KBaPrWO₆ [F4̄3m, #216]
functional: r2SCAN meta-GGA
crystal density: 6.34 g cm⁻³
ΔE vs. competing phases: 22 meV/atom

Gd3Au2In3 [P-62m]
functional: r²SCAN+rVV10
average volume per atom: 24.5 Å3/atom